At the HSE level, Zn<sub>2</sub>As<sub>2</sub>O<sub>7</sub> [C2/m] shows a net magnetic moment μ of 0.00 Bohr magnetons per atom.
At the r2SCAN+rVV10 level, Sb<sub>5</sub>Se<sub>5</sub>S<sub>2</sub> [C2/m] shows a net magnetic moment μ of 0.00 Bohr magnetons per atom.
According to r2SCAN+rVV10, Ce4OsGa [C2/c] (remark: the magnetic order is undecided) has a net magnetic moment μ of 0.26 Bohr magnetons per atom.
According to r²SCAN, YSc4Zr [Amm2] (remark: the magnetic order is undecided) has a net magnetic moment μ of 0.00 Bohr magnetons per atom.
At the r2SCAN+rVV10 level, OsIn<sub>36</sub>Te<sub>18</sub>Se<sub>17</sub> [P3m1] shows a net magnetic moment μ of 0.01 Bohr magnetons per atom.
At the r2SCAN+rVV10 level, Cd<sub>2</sub>BaSb<sub>2</sub> [P-3m1] shows a net magnetic moment μ of 0.00 Bohr magnetons per atom.
According to r²SCAN, PtGe<sub>2</sub>Si<sub>21</sub>O<sub>48</sub> [C2] (remark: the magnetic order is undecided) has a net magnetic moment μ of 0.03 Bohr magnetons per atom.
According to r2SCAN+rVV10, Ga<sub>2</sub>TeSe [P-6m2] has a net magnetic moment μ of 0.00 Bohr magnetons per atom.
According to HSE, In<sub>2</sub>CaO<sub>4</sub> [Pnma] has a net magnetic moment μ of 0.00 Bohr magnetons per atom.
According to r2SCAN+U, MnHg<sub>15</sub>Cu<sub>32</sub>O<sub>64</sub> [I-4] (remark: the magnetic order is undecided) has a net magnetic moment μ of 0.04 Bohr magnetons per atom.
According to r²SCAN, Ga<sub>3</sub>Mn<sub>2</sub> [Cmmm] has a net magnetic moment μ of 0.00 Bohr magnetons per atom.
According to rev-vdW-DF2, Mo<sub>2</sub>ZrO<sub>8</sub> [C2/m] has a net magnetic moment μ of 0.00 Bohr magnetons per atom.
According to r2SCAN+D4, anti-CdI2-type Ti<sub>2</sub>O [P-3m1] has a net magnetic moment μ of 0.00 Bohr magnetons per atom.
At the r2SCAN+rVV10 level, GaNaGeS<sub>4</sub> [I-4] shows a net magnetic moment μ of 0.00 Bohr magnetons per atom.
According to r²SCAN, trechmannite AgAsS<sub>2</sub> has a net magnetic moment μ of 0.00 Bohr magnetons per atom.
According to r2SCAN+rVV10, WSn<sub>3</sub>O<sub>6</sub> [C2/c] has a net magnetic moment μ of 0.00 Bohr magnetons per atom.
According to r2SCANh, B<sub>16</sub>BiAs<sub>8</sub>P<sub>7</sub> [I-4] has a net magnetic moment μ of 0.00 Bohr magnetons per atom.
According to r2SCANh, Hg15Cd16ZnO32 [C2/m] has a net magnetic moment μ of 0.00 Bohr magnetons per atom.
According to r²SCAN, Hf<sub>3</sub>Sr<sub>2</sub>S<sub>8</sub> [C2/m] has a net magnetic moment μ of 0.00 Bohr magnetons per atom.
According to r²SCAN, CdNi<sub>2</sub>Sr [Pmma] (remark: the magnetic order is undecided) has a net magnetic moment μ of 0.07 Bohr magnetons per atom.
At the r²SCAN level, Pt<sub>3</sub>Ge [C2/m] shows a net magnetic moment μ of 0.00 Bohr magnetons per atom.
At the r2SCAN+rVV10 level, Ag2PdPt3S8 [P2/m] shows a net magnetic moment μ of 0.00 Bohr magnetons per atom.
At the r²SCAN level, Pd<sub>6</sub>TiCa [P4/mmm] shows a net magnetic moment μ of 0.00 Bohr magnetons per atom.
According to DFT-LDA, Sc<sub>6</sub>N<sub>5</sub> [C2/m] has a net magnetic moment μ of 0.00 Bohr magnetons per atom.
According to r2SCAN+rVV10, Tl<sub>2</sub>SbAsO<sub>6</sub> [R3] has a net magnetic moment μ of 0.00 Bohr magnetons per atom.
According to r2SCANh, ThOTe [P4/nmm] has a net magnetic moment μ of 0.00 Bohr magnetons per atom.
According to r2SCAN+rVV10, SnGa<sub>2</sub>Br<sub>6</sub> [R3] has a net magnetic moment μ of 0.00 Bohr magnetons per atom.
According to r²SCAN, Zn<sub>3</sub>Ag<sub>2</sub>Ca [Cmmm] has a net magnetic moment μ of 0.00 Bohr magnetons per atom.
According to r²SCAN, Sc<sub>3</sub>RbTe<sub>4</sub> [P6<sub>3</sub>/mmc] has a net magnetic moment μ of 0.00 Bohr magnetons per atom.
At the r2SCAN+rVV10 level, K<sub>3</sub>S<sub>2</sub>H [P2<sub>1</sub>/c] shows a net magnetic moment μ of 0.00 Bohr magnetons per atom.
According to r²SCAN, Zr<sub>4</sub>C<sub>3</sub>O [C2/m] has a net magnetic moment μ of 0.00 Bohr magnetons per atom.
At the r²SCAN level, Ru<sub>4</sub>BiY<sub>3</sub>O<sub>14</sub> [R-3m] shows a net magnetic moment μ of 0.00 Bohr magnetons per atom.